Task: estimate the PBEsol result for the band of the Ge-P stretch of PH2 bonded to Ge (one mode per cell) at the reacting site after the step PH3(g) → PH2* + H* (at the two atoms of one dimer (bare Ge and bare Ge)) on clean Ge(001)-(2×1) surface (2.6 nm² supercell) (remark: the product may have lower forms).
Answer: harmonic wavenumber 333 cm-1